LAK ΔSCF on r2SCAN geometries gives an O atom (neighbours Zn at 1.89 Å (which has 4 O), Zn at 1.92 Å (4 O), Zn at 1.94 Å (3 O), Zn at 2.14 Å (4 O); 3.03 Å from the defect) at interstitial H (charge -1; as H on metal; nearest metals Zn at 1.6 Å, Zn at 2.0 Å, Zn at 2.7 Å, Zn at 2.9 Å and Zn at 3.0 Å) in amorphous oxide of Ga and Zn in the atomic ratio 1:2 (remark: not checked against measurements; a learned potential made the glass; usually not the lowest form at this charge; includes a lasting rearrangement of the glass; without the cell's charged background, about 0.2 eV higher per unit of positive charge) an E_B(O 1s) − ⟨E_B(O 1s, defect-free film)⟩ of -0.13 eV.
HSE06 predicts that a v_Ga-O_N pair in wurtzite GaN (spin state with total moment 1 μB for defect charge -1 and 0 μB for defect charge -2) (remark: such energies were too low in their lab check) has a vertical emission energy for radiative capture of an electron by the defect in charge state -1 of 0.72 eV, a vertical electron photoionization energy of the defect in charge state -2 of 1.93 eV, a vertical optical emission energy, defect to valence band, charge -2 before capture of 1.28 eV and a vertical absorption energy for exciting a valence band electron to the defect at charge -1 of 2.50 eV.
HSE06 ΔSCF on HSE06+D3(BJ) geometries gives a Hf atom (bonded to 6 O at 2.06 to 2.36 Å; 2.1 Å from the defect's centre; 5.4 Å into the amorphous HfO2 from the interface) at an O vacancy (charge 0; 6.2 Å into the amorphous HfO2 from the interface) in a stack of amorphous HfO2/monolayer WS2 stack (remark: atoms' shifts narrowly missed their lab check; one small model of the interface; the frozen core made Hf's shifts 21% too large in test molecules) a Hf 4f BE shift vs. the same atom without the defect of -0.71 eV.
LAK on r2SCAN geometries gives 2H-CdSe (P6₃mc) doped with I at 6.25% of the Se sites (1.1×10²¹ I per cm³) (regular array of uncharged dopant atoms, r2SCAN+rVV10-optimized cell of the undoped host, spin-orbit effects omitted) (remark: not checked against measurements) a free electrons per dopant of 1.
a mean-field microkinetic model on r2SCAN+rVV10//rev-vdW-DF2 (worse than guessing on published processes) gives thermal HfSi ALD on Si-terminated HfSi(210) (b < c < a) using a HfI4/SiH2I2 pulse sequence (doses: 10 Pa for 2 s then 100 Pa for 10 s, with 5 s purges) (remark: this model missed its lab check; some by-products' volatility is assumed; no growth of HfSi; that may be false, as this functional puts deposition too far uphill) a net GPC (Hf, 400 °C) of 0.00 atoms/nm² and a net GPC (Si, 400 °C) of 0.00 atoms/nm².
r2SCAN molecular dynamics predicts that the recoil ejection of Br from the surface of rearranged form of amorphous InGaZnO4 with OH, then modified (OH replaced by Br: 1.7 per nm²) (kick along the outward normal to the Br atom, which has 1 Br-Ga bond to the surface and lies 0.85 Å below the highest atom, 1.16 nm² cell at 0 K, one trajectory after a recoil of 5.108 eV) (remark: a learned potential made the glass) has a maximum restoring force on the Br atom of 2.07 eV/Å, a height gained by the bromine atom at the force maximum of 0.84 Å, an off-normal flight angle at the point of Br escape of 30 degrees, an in-plane E_k of the Br recoil as it escapes the surface of 0.23 eV, a slab kinetic energy as the Br atom clears the surface of 0.35 eV and a largest displacement of any substrate atom when the bromine atom breaks free of the surface of 0.54 Å.
r2SCAN with HSE06 band edges gives the point defect Re_Pb in orthorhombic perovskite ZrPbO3 (No. 55) (at the 4h position with 8 O nearest neighbours, average bond length 2.73 Å) a zero-phonon transition energy for hole capture by the q = +2 defect of 1.96 eV, a d_FC (hole capture, initial charge state +2) of 1.17 eV, a mean phonon energy ħω for hole capture at q = +2 of 51 meV, a classical hole capture barrier from the configuration coordinate diagram (initial charge +2) of 0.13 eV and a PL band width W(300 K) for hole capture by the +2 state of 0.66 eV.
r2SCAN+rVV10 gives regular Si–O bond, near-interface, SiO2 on Si0.75Ge0.25(001), strained to Si (0.8 Å into the amorphous SiO2 from interface 1, total charge 0, reaction: Si-O + HF → Si-F + H-O) (remark: one path at one site in one model; not checked against measurements) an initial-state energy relative to the isolated neutral site and gas-phase HF of -0.36 eV, a transition-state energy relative to the isolated neutral site and gas-phase HF of 1.36 eV and a ΔE_FS vs. neutral site + HF(g) of 0.96 eV.
r2SCAN + T-matrix and Boltzmann transport gives interstitial Co in α-Al2O3 (R-3c) (charge +1, 2 unpaired electrons, no free-carrier scattering, 1e20 defects/cm³) (remark: this method missed its lab check on dopants that give free carriers; the defect's scattering is probably a little low; leaves out scattering by the defect's spin or reorientation) an average defect scattering rate of 2 THz phonons from the force-constant difference alone of 0.73 ns⁻¹, an average defect scattering rate of 3 THz phonons from the force-constant difference alone of 4.1 ns⁻¹, an average defect scattering rate of 4 THz phonons from the force-constant difference alone of 14 ns⁻¹, an average defect scattering rate of 6 THz phonons from the force-constant difference alone of 74 ns⁻¹, an average defect scattering rate of 8 THz phonons from the force-constant difference alone of 150 ns⁻¹ and an average defect scattering rate of 12 THz phonons from the force-constant difference alone of 150 ns⁻¹.
HSE06 on r2SCAN geometries gives BAs (F-43m) with Ge on 1.56% of the B sites (5.7×10²⁰ cm⁻³) (periodic array of neutral dopants, at the undoped r2SCAN lattice, no spin-orbit coupling) (remark: this method missed its lab check) a computed shift in band-gap energy when the undoped host is given as many electrons, balanced by a uniform positive background charge of -0.019 eV, an electron optical mass in the jellium-doped pure host at equal carrier density of 0.323 m_0 and an unscreened plasma energy ħω_p of the undoped host at the same electron density in jellium of 1.56 eV.
PBEsol on r2SCAN geometries predicts that vacancy-assisted Sb migration in Rh (No. 225) (occupying the Rh lattice site, associated with a missing Rh atom) (remark: not checked against measurements) has a migration barrier in all three dimensions of 2.12 eV, a highest saddle-point energy for solute jumps, relative to the most stable solute–vacancy pair of 0.92 eV and a solute–vacancy binding energy (positive = attractive) of 0.53 eV.
ωB97M-V/SMD//B3LYP-D4 with no outer waters predicts that the aqueous conversion of [Pb(C2HO4)(H2O)2]⁺ (distorted seesaw, singlet, ligand bound by 2 carboxyl O, protonated at carboxyl O) to [Pb(C2HO4)(H2O)4]⁺ (square pyramidal, singlet, ligand bound by 1 carboxyl O, protonated at carboxyl O) (balanced by liquid water; ligand, in any protonation state: oxalate) (remark: not checked against measurements) has a ΔG°(25 °C) of 18.3 kJ/mol.
PBEsol at r2SCAN's lattice predicts that a Li_i-Ga_As pair in ZB GaAs (charge state -1, C_3v symmetry) has a minimum Li-Ga bond distance at the defect in the 64-site cell with one k-point of 2.443 Å.
r2SCAN ΔSCF on r2SCAN+rVV10 geometries gives a C atom (bonded to 3 H and C) of intact adsorbed BuPO3H2 on hydroxylated (001) surface of anatase TiO2 with 4.7 terminal OH groups per nm² (areal coverage of 0.78 per square nanometer) (remark: not checked against measurements; the real surface's full reconstruction is left out) a core-level C 1s binding-energy shift (relative to C bonded to 3 H and C in gaseous BuPO3H2) of -0.33 eV, an initial-state part of the C 1s shift (relative to C bonded to 3 H and C in gaseous BuPO3H2) of 0.59 eV and a final-state (screening) part of the C 1s shift (relative to C bonded to 3 H and C in gaseous BuPO3H2) of -0.92 eV.
r2SCAN+rVV10 gives the band of the bend of OH bonded to Si (mixed with the Si-O stretch of OH bonded to Si; motion of the slab's own bonds; 5 modes per cell) at the reacting site after the step Hf-O-H* + ZrCl4 → Hf-O-ZrCl3* + HCl (earlier: HfCl4 binds at O-H and loses Cl as HCl, then H2O replaces the grafted group's Cl with OH, releasing HCl (three times)) on alpha-cristobalite SiO2 (101) surface carrying 4.9 × 10¹⁴ single silanols/cm² (simulation cell of 1.6 nm²) (remark: such values missed their lab check in r2SCAN+rVV10; the product may have lower forms) a ν̃_harm of the band's lowest-wavenumber component of 863 cm⁻¹, a highest harmonic normal-mode frequency within the band of 932 cm⁻¹, a harmonic infrared absorption frequency for surface-normal polarisation of 911 cm⁻¹ and a harmonic vibrational frequency (E ∥ surface) of 904 cm⁻¹.
LDA predicts that Al/V-codoped HfO2 in the antipolar Pbca phase, 9.38 cation% Al and 9.38 cation% V (fully relaxed, single Hf26Al3V3O64 SQS) (remark: not checked against measurements) has a short lattice constant of the pseudocubic cell of 4.896 Å, an intermediate axis length of the pseudocubic unit cell of 4.977 Å and a longest pseudocubic lattice parameter of 5.126 Å.
r²SCAN gives the bcc W(110) / about 5 Å of melt-quenched TiN / bcc W(110) junction (the lowest in energy of 3 small samples, listed from the bottom up, close-packed rows parallel) (remark: a learned potential made the glass; the film has reacted with the leads) an average net charge of the interlayer's nitrogen atoms from Bader partitioning of -1.67 e and an average net charge of the interlayer's titanium atoms from Bader partitioning of 1.57 e.
harmonic transition-state theory on r2SCAN+rVV10//rev-vdW-DF2 gives CH3CH(CH3)OH* → CH3CH(CH3)O* + H* on Mo(110) precovered with 4.5 N(CH3)2/nm² (A = 1.12 nm²) (remark: the same calculation in rev-vdW-DF2 missed its lab check on clean surfaces' barriers; the layer rearranges into a higher form than its reference, and a lower one may exist; any barrier to entering the layer is left out; may be too fast, as any rise to the separated fragments isn't counted) a log10 of the reactive sticking coefficient at 300 °C, neglecting site blocking by the layer of -3.5.
RPBE on r2SCAN geometries predicts that Nb on Zr's site in amorphous ZrB2 (mean over sites) (remark: not checked against measurements; a learned potential made the glass; sites were chosen for an easy hop of the host's atom) has a binding energy of the solute–V_Zr pair at neighbouring sites (positive = bound) of -0.06 eV, a migration barrier into a neighboring Zr vacancy of 1.96 eV and a vacancy-mechanism activation energy referenced to Zr self-diffusion, ΔE_m − E_b with E_b positive for attraction of 0.69 eV.
rev-vdW-DF2 predicts that CH3CHOH on Ir(111) with 2.5 Me-amd nm⁻² preadsorbed (1.61 nm² cell, Me-amd: N,N'-dimethylacetamidinate) (remark: this method missed its lab check on clean surfaces; the clean surface's cell may differ in width) has a shift in adsorption energy vs. the clean surface (positive if weaker) of 0.22 eV.
PW6B95-D3(BJ)//ωB97X-D3(BJ) gives the gas-phase oxidative addition Ir(CH2CHCH2)(CO)3 + SiH4 → IrH(CH2CHCH2)(SiH3)(CO)3 (remark: the same calculation in ωB97M-V missed its lab check on transition metals' reaction enthalpies) an enthalpy change of the reaction at 298 K of -29.9 kJ/mol.
PBEsol gives a Cl monomer on Zr(0001) a d_TS(ad–Zr), shortest, lowest-barrier hop of 2.56 Å, a vertical distance above the clean surface's outermost atom at the saddle of the minimum-barrier hop of 1.79 Å and an absolute value of the Hirshfeld-projected spin moment on the adatom, easiest-hop TS of 0.00 μ_B.
DD-r2SCAN gives the point defect Ga_Zr in baddeleyite (ZrO2) (M_tot = 2 μ_B at q = +1, M_tot = 1 μ_B at q = 0, metastable state at q = +1) (remark: the same atoms are lower as another defect; the host itself traps this carrier about as well) a (+1/0) defect level above the top of the valence band of 0.82 eV and a (+1/0) defect level below the bottom of the conduction band of 5.19 eV.
HSE06 gives substitutional technetium on the zinc site in B4 ZnO (charge +1, spin 2, about Cs symmetry, nucleus: Zn with 4 O at 1.93 to 2.03 Å, 2.99 Å from the atom with the most spin, mean of 2 alike) (remark: the isotropic part lacks core polarization) a smallest-magnitude principal value of the ⁶⁷Zn hyperfine tensor of 3.42 MHz, an intermediate-magnitude principal value of the ⁶⁷Zn hyperfine tensor of 3.60 MHz and a principal component of A(⁶⁷Zn) with the largest absolute value of 3.93 MHz.
r²SCAN predicts that a Zn atom (bonded to 3 O; 3.52 Å from the defect) at an O vacancy holding two H (charge +2; as one H on metal and a hydroxyl; the missing O was bonded to 4 Zn; nearest metals Zn at 1.9 Å, Zn at 1.9 Å, Zn at 2.3 Å, Zn at 2.9 Å and Zn at 3.1 Å) in amorphous oxide of Ga and Zn in the atomic ratio 1:5 (remark: not checked against measurements; a learned potential made the glass; without the cell's charged background, about 0.2 eV higher per unit of positive charge; with the core hole its sign may differ) has an initial-state contribution to the Zn 1s binding energy shift from the average over Zn atoms in the defect-free film of 0.75 eV and a Zn 1s binding energy shift in the initial-state approximation, relative to the same atom without the defect of -0.05 eV.
PW6B95-D3(BJ)//ωB97X-D3(BJ) gives the reactant complex (RC) of the protolysis W(NH2)Cl5(g) + NH3(g) → W(NH2)2Cl4(g) + HCl(g) (total electron spin 0) (remark: not checked against measurements) a relative enthalpy at 298 K (vs. separated reactants) of -52.3 kJ/mol.
HSE06 gives oxygen vacancy with incorporated nitrogen near the interface between amorphous ZrO2 and the amorphous SiO2 beneath it (0.3 Å into the a-ZrO2 from interface 1) (remark: one site in one model; a metastable level; the defect moves or rebonds away from this site; includes a wider rearrangement of the stack; this method missed its lab check) an E_t − E_v (+3/+2), a-ZrO2 of 1.68 eV and an E_t − E_v (+2/+1), a-ZrO2 of 1.23 eV.
HSE06 on r2SCAN geometries gives a Zn atom (bonded to 4 O at 1.95 to 2.07 Å) (the higher in coupling of 2 such) in amorphous oxide of In and Zn in the atomic ratio 1:1 (sample 5, generated by quenching, no defect introduced) (remark: such values missed their lab check; a learned potential made the glass) a ⁶⁷Zn C_Q of -16.7 MHz.
rev-vdW-DF2 gives the sublimation Cd2(C12H28NP2Se2)2(Me)2(s) → Cd2(C12H28NP2Se2)2(Me)2(g) (C12H28NP2Se2 has SMILES CC(C)P(=[Se])(N=P([Se-])(C(C)C)C(C)C)C(C)C) (molecular solid crystallizing in P-1, primitive cell containing 1 formula unit) (remark: this method missed its lab check on differences between like compounds; probably too high, as the crystal has no thermal expansion or disorder) a molar entropy of sublimation at T = 298 K and p = 1 bar of 301 J/(mol K).
HSE06 on r2SCAN+rVV10 geometries gives Sc-substituted Pbca HfO2 (antipolar orthorhombic), Sc/(all cations) = 6.25%, compensating O vacancy site fraction = 1.56% (in-plane cell vectors of the polar phase's (111) plane scaled by +2% biaxial strain, own orientation of lowest energy, one special quasi-random Hf30Sc2O63 cell) (remark: not checked against measurements) a HOMO energy relative to the polar Pca2_1 film, anion-aligned of -0.08 eV and a conduction-band-minimum shift from the polar Pca21 film's value, anion-aligned of -0.14 eV.
r2SCAN with semicore states predicts that the amorphous oxide of Ga and Zn in the atomic ratio 2:1 (in the absence of defects) (remark: such values missed their lab check; a learned potential made the glass) has a mean absolute ¹⁷O quadrupolar coupling constant C_Q averaged over 8 quenched samples of 4.77 MHz, a mean absolute C_Q(¹⁷O), min. of 8 quenched samples of 4.63 MHz, a ¹⁷O ⟨abs(C_Q)⟩ (max over 8 quenched cells) of 4.90 MHz, a 1σ quench-to-quench scatter of the mean absolute C_Q of ¹⁷O (8 quenched samples) of 0.09 MHz, a mean size of the quadrupole coupling C_Q of ⁶⁷Zn, mean over 8 quenched samples of 24.5 MHz and a mean size of the quadrupole coupling C_Q of ⁶⁷Zn, lowest of 8 quenched samples of 20.4 MHz.
LAK with a full core hole on r2SCAN geometries gives an O atom (neighbours Zn at 1.85 Å (which has 3 O), Zn at 1.97 Å (4 O), In at 2.11 Å (5 O), In at 2.46 Å (6 O)) in amorphous oxide of In and Zn in the atomic ratio 1:2 (defect-free melt-quenched model 7, after rearrangement to a lower-energy configuration, 1 eV broadening, energies calibrated against the measured peak of ZnO) (remark: not checked against measurements; a learned potential made the glass) an O K-edge σ_abs at peak 1 of 3 of 0.75 Mb, an O K-edge XAS peak cross-section (peak 2 of 3) of 0.87 Mb and an O K-edge absorption cross section at the 3rd of 3 peaks of 0.38 Mb.